DFT results

formula & symmetry & system & method & remark & result \\
\hline
K2Cu2ThS4 & C2/m & at 300 K & r2SCAN meta-GGA & - & median group velocity of heat-carrying phonons along the direction of lowest thermal conductivity 1.6 km s⁻¹; median τ$_{ph}$ (heat carriers, lowest-κ direction) 13 ps \\
ZnAlON & Pmc2$_{1}$, no. 26 & - & HSE06 hybrid DFT & - & electronic dielectric constant 3.97; refraction index 1.99; double refraction 0.063; normal-incidence reflectivity from ε$_{∞}$ 0.110; electronic polarizability α$_{e}$ 5.23 Å³ per formula unit \\
LiPdAlF$_{6}$ & P-31c, no. 163 & - & r2SCAN meta-GGA & - & shortest Al–F bond length 1.81 Å; shortest Li–F bond length 1.98 Å; shortest Pd–F bond length 2.19 Å \\
arsenious oxide (As$_{2}$O$_{3}$) & P2$_{1}$, no. 4 & - & r²SCAN+rVV10 and r²SCAN & signs depend on the cell's orientation & piezoelectric modulus d$_{14}$ -3.8 pC/N; piezoelectric modulus d$_{16}$ -0.2 pC/N; piezoelectric modulus d$_{21}$ -2.0 pC/N; piezoelectric modulus d$_{22}$ 9.2 pC/N; piezoelectric modulus d$_{23}$ -2.6 pC/N; piezoelectric modulus d$_{25}$ -5.3 pC/N \\